DFT results

Compound, System, Functional, Remark, Result
Cl/In0.5Ga0.5As(110) with 8.2 Cl atoms nm⁻² adsorbed on the originally clean surface, "removal of one surface atom as GaCl3(g), 1.46 nm² surface cell", HSE06//r2SCAN+rVV10, "not checked against measurements; a rebuilt layer, which a real surface needn't reach; an upper bound; the alloy is an ordered stand-in", "ΔE_removal at the most favorable site found, with any ligands drawn from the surface 1.40 eV"
non-crystalline In–Ga–Zn oxide with [In]:[Ga]:[Zn] = 1:4:1, "O atom (bonded to 1 In and 2 Ga at 1.83 to 2.12 Å), quenched structure 3, no defects", HSE06 on r2SCAN geometries, such values missed their lab check; a learned potential made the glass, ¹⁷O QCC (C_Q) 5.91 MHz
O vacancy plus added NH near the interface between amorphous La2O3 and the amorphous SiO2 beneath it, 0.5 angstroms inside the La2O3 (amorphous) from interface 1, DFT (r2SCAN), one site in one model; a nearby site is lower; a lower state of another sort isn't counted; a lower structure may be missing; the passivant doesn't stay bonded at the defect; includes a wider rearrangement of the stack; an unsure charge correction; its depth differs with its charge; not checked against measurements, energy cost of removing the bound NH as a free radical when εF lies at the valence band maximum (VBM) of amorphous La2O3 8.59 eV
the reaction W(CH3)6* → W(CH2)(CH3)5* + H* on Si-terminated tetragonal WSi2(112) precovered with 14.5 Si per nm², 1.24 nm² cell, rev-vdW-DF2, "this method missed its lab check on clean surfaces' barriers; an adsorbed state may be short-lived; the search may have missed a lower arrangement of the layer; a lower path, on which other bonds change too, may exist; the barrier may be too low, as DFT didn't follow the whole path", "forward barrier Ea,fwd, referenced to the adsorbed reactant 2.00 eV"